Simulation summary

Q: What does r²SCAN with spin–orbit coupling give for n-type conduction in RhF$_{3}$ [R-3c] (remark: The undoped crystal's own electrons and holes change the coefficient by 10 μV/K or more up to 10¹⁸ per cm³ at 900 K, and the second set's often at heavier doping and lower temperature too. Those values hang on the gap, and on giving electrons and holes the same relaxation time. r2SCAN usually makes a gap too narrow. HSE06 gives these bands a gap of 3.12 eV)?
A: The maximum power factor per unit relaxation time (PF/τ) at 300 K is 34 ×10¹⁰ W/(m K² s), the maximum power factor per unit relaxation time (PF/τ) at 600 K is 58 ×10¹⁰ W/(m K² s) and the maximum power factor per unit relaxation time (PF/τ) at 900 K is 69 ×10¹⁰ W/(m K² s).